{"formula": "NiAs-type TiAs", "sg": "P63/mmc", "case": "+1.6% biaxial strain in the (0001) plane", "xc": "PET-MAD-S 1.6 (machine-learned potential)", "remark": "without LO-TO splitting", "highest optical phonon frequency at Γ [cm^-1]": 254}
{"formula": "HgPbSeTe", "sg": "R3m", "xc": "r2SCAN", "remark": "without LO-TO splitting", "highest optical phonon frequency at Γ [cm^-1]": 131}